First-principles data

Bi monomer on Pt(111) / transition-state theory on r²SCAN+rVV10 (remark: this method missed its lab check on barriers; the program warned about an electronic state) / k_hop per path along the easiest direction (T = 25 °C) 1.8e+08 s⁻¹ / k_hop per path along the easiest direction (T = 100 °C) 1.1e+09 s⁻¹ / k_hop per path along the easiest direction (T = 250 °C) 9.3e+09 s⁻¹ / k_hop per path along the easiest direction (T = 400 °C) 3e+10 s⁻¹
OH-terminated α-cristobalite SiO2(101) with 4.9 single Si-OH groups per nm², band of the bend of OH bonded to Si (the higher in wavenumber of 2 such; one mode per cell) at the reacting site after the step O-Hf(C5H5)(OH)2* + H2O → O-Hf(OH)3* + CpH (earlier: HfCp(NMe2)3 binds at O-H and loses NMe2 as HNMe2, then H2O replaces the grafted group's NMe2 with OH, releasing HNMe2 (twice)), 1.6 nm² surface cell / rev-vdW-DF2 (remark: not checked against measurements; the product may have lower forms) / out-of-plane IR intensity per cell 14 km/mol
Si-N bond breaking in silicon nitride (modeled by the cluster Si(NHSiH3)(NH2)2-NHSiH3) by an aqueous etchant of HF plus H3PO4, associative mechanism, 3 additional explicit waters, preformed etchant complex at 1 mol/L / LC-ωPBE-D3(BJ)/SMD//B3LYP-D4 (remark: this method missed its lab check; the change with temperature is unreliable; probably overstates the barrier, as another protonated group would leave first; ωB97M-V's Si-N barriers are far below those from measured etch rates) / log10 of the per-bond transition state theory rate in s⁻¹ at 80 °C with 1 M preformed etchant complex 8.0 / log10 of the per-bond transition state theory rate in s⁻¹ at 160 °C with 1 M preformed etchant complex 9.1
amorphous-phase Al3O3N, reaction Al-N + H2 → Al-H + H-N of one molecule with one Al-N bond, at one 1.89 Å bond picked as typical, with the attacked Al bonded to 1 O and 3 N, and the leaving N to 4 Al at angles of 82°, 88° and 114° to the bond, before the molecule comes / r²SCAN+rVV10 (remark: a learned potential made the glass) / net Bader charge of the aluminum atom under attack 2.41 e / AIM charge on the departing nitrogen atom -2.39 e
atomic O adsorbed on Mo(110) precovered with 1.1 PhMe per nm², 1.75 nm² cell / rev-vdW-DF2 (remark: this method missed its lab check on clean surfaces; the clean surface's cell may differ in width) / shift in adsorption energy vs. the clean surface (positive if weaker) -0.01 eV
wurtzite AlN (P63mc), scandium at the aluminum position neighboring a nitrogen vacancy defect, charge -1, spin 1, about Cs symmetry, nucleus: Al with 4 N at 1.86 to 1.93 Å, 3.05 Å from the atom with the most spin / HSE06 (remark: the isotropic part lacks core polarization) / ²⁷Al isotropic hyperfine coupling constant -5.12 MHz / ²⁷Al dipolar hyperfine coupling b (A∥ = a_iso + 2b) 1.29 MHz
gas-phase dissociation SbMe2(tBu) → SbMe(tBu) + CH3 / PBE0-D3(BJ)//ωB97X-D3(BJ) (remark: not checked against measurements) / dissociation energy at 0 K 2.47 eV
amorphous 2:1:2 indium-gallium-zinc oxide, O atom (bonded to 3 In and 1 Zn; 3.86 Å from the defect) at interstitial H (charge -1; as H on metal; nearest metals Zn at 1.6 Å, Ga at 2.9 Å, In at 3.0 Å, Zn at 3.0 Å and In at 3.5 Å) / r2SCAN (remark: such values missed their lab check; a learned potential made the glass; usually not the lowest form at this charge) / nuclear quadrupole coupling constant C_Q of ¹⁷O 2.44 MHz / electric field gradient asymmetry parameter 0.63